First-principles data

Within r2SCAN, Gd-substituted polar orthorhombic HfO$_2$ with Gd on 6.25% of cation sites and 1.56% of the O sites vacant to compensate it ((111) film at -3% biaxial strain, one quasi-random Hf30Gd2O63 cell, uniform polarization reversal with oxygen crossing the cation planes, through Pbcm) (remark: not checked against measurements) is found to have a ferroelectric switching barrier of 150.1 meV per formula unit, an E$_{reversed}$ − E$_{initial}$ (dopants fixed in place) of 12.4 meV per formula unit and a P$_s$ along c (ΔP/2) of 67.1 μC/cm².